DFT results

rutile TiO₂ with 1 Ti replaced by Y and 1 O by Cl in a supercell of 16 formula units, energetically most favorable arrangement found, stress-free monoclinic cell (Cm), referred to ideal rutile axes with a ≤ b by PBEsol on r2SCAN+rVV10 geometries (remark: not checked against measurements; the rutile cell can't hold a distortion that may lower it) -> average Born effective charge of O along the a axis -2.81 e, mean O BEC along b -2.81 e, average Born effective charge of O along the c axis -3.52 e, average Born effective charge of Cl along the a axis -1.30 e, mean Cl BEC along b -1.30 e, average Born effective charge of Cl along the c axis -1.58 e